Q: What does PBEsol give for the neutral point defect V<sub>In</sub> in trigonal ordered In<sub>0.5</sub>Ga<sub>0.5</sub>P (space group P3m1, trigonal) (36-atom cell, from the pure elements)?
A: The E<sub>form</sub> is 3.57 eV.

Task: estimate the vdW-DF result for the neutral point defect V<sub>W</sub> (site 2 of 2) in hexagonal WN (space group P6<sub>3</sub>/mmc, hexagonal) (32-atom cell, N-rich) (remark: doubtful: it includes the strain energy of another functional's geometry).
Answer: E<sub>form</sub> -3.24 eV

Task: estimate the r2SCAN result for the neutral point defect Se<sub>S</sub> in trigonal MgCdSSe (space group P3m1, trigonal) (36-atom cell, from the pure elements).
Answer: E<sub>form</sub> 0.26 eV

Q: What does MACE-MPA-0 (machine-learned potential) give for the neutral point defect Fe<sub>Co</sub> (14-fold site) in tetragonal Fe<sub>2</sub>Co<sub>3</sub> (space group I4/mmm, tetragonal) (25-atom cell, Fe-rich)?
A: The E<sub>form</sub> is -0.16 eV.